formula; space group; system; functional; remark; result; experiment
Au2K2S4Sn; P-1, No. 2; on the r2SCAN+rVV10 structure; HSE06 hybrid DFT; -; calculated least direct gap 2.91 eV; -
CaO5SiTi; C2/c, No. 15; -; rev-vdW-DF2, Reuss's bound, as under hydrostatic pressure; -; bulk modulus 124 GPa; bulk modulus = 131.4 GPa (titanite A2/a, isothermal, high-pressure A2/a phase, fit to data above 3.6 GPa, K' fixed at 4, high-pressure X-ray diffraction)
Ca3Fe2O12Si3; Ia-3d, No. 230; -; B3LYP; in its own antiferromagnetic order; net moment 0.00 μB per atom; -
Na; Im-3m; -; r²SCAN+D4; -; bulk modulus 8 GPa; bulk modulus = 6.815 GPa (bcc)
Cu2SnS3; Cc; -; r²SCAN, harmonic; without LO-TO splitting; top optical phonon 354 cm⁻¹; -
tetragonal AgGaS2; -; -; PBE+D3; -; "isotropic shear modulus 18.8 GPa; isotropic Young's modulus 51.5 GPa; isotropic Poisson's ratio 0.373; elastic constant C11 88.1 GPa; elastic constant C12 61.0 GPa; elastic constant C13 59.3 GPa"; shear modulus = 19 GPa, Young's modulus = 52 GPa, Poisson's ratio = 0.37, C11 = 87.9 GPa (tetragonal, single crystal, 298 K), C12 = 58.4 GPa (chalcopyrite, Brillouin scattering), C13 = 59.2 GPa (chalcopyrite, Brillouin scattering)
α-ThSi2-type LaSi2; I4_1/amd, No. 141; -; vdW-DF3-opt2; -; volume 21.5 Å³ per atom; -
LiO4Ti2 spinel; -; -; DFT (PBEsol); -; net moment 0.00 μB per atom; -